{"compound": "low-density a-InGaZnO4 model with ρ = 5.24 g·cm⁻³", "system": "O atom (neighbours Ga at 1.89 Å (which has 4 O), Ga at 1.94 Å (4 O), Zn at 2.03 Å (4 O), Zn at 2.10 Å (5 O)), defect-free, melt-quenched sample 2, broadened by 1 eV, energy scale aligned to the experimental peak of ZnO", "method": "r2SCAN with a full core hole", "remark": "such values missed their lab check; a learned potential made the glass", "O K-edge absorption threshold (taken at a cross-section of 0.25 Mb) [eV]": 533.25, "O K-edge XAS centroid (528–548 eV) [eV]": 538.69, "photon energy of the 1st of 2 absorption maxima at the oxygen K edge [eV]": 535.9, "E_peak (O K-edge XAS, 2nd of 2 peaks) [eV]": 545.3}